Calculated properties

trigonal GdLa₂O₃ (space group P3̄m1, no. 164) / PBEsol+SOC / N(E) within ~0.2 eV of EF 0.505 states/eV per atom / largest on-site spin moment 6.626 Bohr magnetons / largest absolute orbital contribution to an atom's magnetic moment 0.104 Bohr magnetons
monoclinic Nb₄Ru₅Ni (space group C2/m, no. 12) / r2SCAN / N(E) within ~0.2 eV of EF 0.644 states/eV per atom
orthorhombic Pd₂Ni₃GeSi₃ (space group Amm2, no. 38), (010) face, 21.5 Å thick film / vdW-DF3-opt2 / N(E) within ~0.2 eV of EF 0.434 states/eV per atom
MgGa (space group Cmcm), (100) surface, 9.8 Å film / r2SCAN (remark: doubtful) / N(E) within ~0.2 eV of EF 0.315 states/eV per atom
Ti4AuIn3 (space group P4/mmm), (110) surface, 8.3 Å film / PBEsol / N(E) within ~0.2 eV of EF 1.305 states/eV per atom
monoclinic Ba₃Au₂Ge₄ (space group C2/m, no. 12), (001) face, 9.0 Å thick film / HSE06 / N(E) within ~0.2 eV of EF 0.551 states/eV per atom
tetragonal SrCo₂Sb₂ (space group I4/mmm, no. 139), (101) face, 12.0 Å thick film / HSE06 / N(E) within ~0.2 eV of EF 0.183 states/eV per atom / spin polarization near EF 25.73 % / largest on-site spin moment 1.950 Bohr magnetons
ScZr8, (001) film, about 9 Å thick / HLE17 / N(E) within ~0.2 eV of EF 1.922 states/eV per atom
tetragonal ordered LaGa₀.₈Al₀.₂ (space group P4/mmm, no. 123), (101) face, 14.6 Å thick film / r2SCAN / N(E) within ~0.2 eV of EF 0.620 states/eV per atom
hexagonal CoPdNi₂ (space group P6̄m2, no. 187), (112̄0) face, 3.8 Å thick film / vdW-DF-C09 / N(E) within ~0.2 eV of EF 1.400 states/eV per atom / spin polarization near EF -75.65 % / largest on-site spin moment 1.972 Bohr magnetons
Ru3Pt2Ni (space group P3m1), (11-20) surface, 8.1 Å film / PBEsol / N(E) within ~0.2 eV of EF 1.513 states/eV per atom
monoclinic Ru₃Pt₂Ag (space group Cm, no. 8), (010) face, 5.4 Å thick film / mBEEF / N(E) within ~0.2 eV of EF 1.046 states/eV per atom
hexagonal CoNiCu₂ (space group P6̄m2, no. 187) / HSE06 (remark: doubtful: the cells may be in different spin or electronic states, so their differences needn't come from the stated change) / N(E) within ~0.2 eV of EF 0.314 states/eV per atom / spin polarization near EF -31.61 % / largest on-site spin moment 2.056 Bohr magnetons
trigonal Ti₂Co₃Ga (space group P3̄m1, no. 164), (101̄0) face, 10.6 Å thick film / MS-PBEl / N(E) within ~0.2 eV of EF 0.464 states/eV per atom / spin polarization near EF 42.80 % / largest on-site spin moment 1.487 Bohr magnetons
orthorhombic CaLa₂Zn (space group Immm, no. 71), (001) face, 6.1 Å thick film / r2SCAN+SOC (remark: doubtful) / N(E) within ~0.2 eV of EF 1.552 states/eV per atom
tetragonal Pt₃Pd₂ (space group I4/mmm, no. 139), (110) face, 5.8 Å thick film / rev-vdW-DF2 / N(E) within ~0.2 eV of EF 1.937 states/eV per atom
La2GaAl5 (space group Amm2) / N12 (remark: doubtful) / N(E) within ~0.2 eV of EF 0.317 states/eV per atom
Ti2CuAl3 (space group P63/mmc), (10-10) surface, 4.4 Å film / r2SCAN / N(E) within ~0.2 eV of EF 0.798 states/eV per atom / spin polarization near EF 0.28 % / largest on-site spin moment 0.866 Bohr magnetons
monoclinic Zr₃Nb₂N₅ (space group C2/m, no. 12), (100) face, 4.6 Å thick film / HSE06 / N(E) within ~0.2 eV of EF 0.469 states/eV per atom
tetragonal LaIrRhSb₂ (space group P4/nmm, no. 129), (100) face, 9.1 Å thick film / PBEsol / N(E) within ~0.2 eV of EF 0.612 states/eV per atom
tetragonal Sc₅ZrIn₄ (space group P4/mmm, no. 123) / PBEsol / N(E) within ~0.2 eV of EF 0.875 states/eV per atom
CaHf4Zn5 (space group P4/mmm), (101) surface, 13.0 Å film / r2SCAN / N(E) within ~0.2 eV of EF 0.661 states/eV per atom
TiSi, (010) film, about 8 Å thick, with Ta for the outermost Ti / LDA / N(E) within ~0.2 eV of EF 0.720 states/eV per atom
tetragonal Ti₄IrCu (space group P4/mmm, no. 123), (110) face, 4.2 Å thick film / r2SCAN / N(E) within ~0.2 eV of EF 1.398 states/eV per atom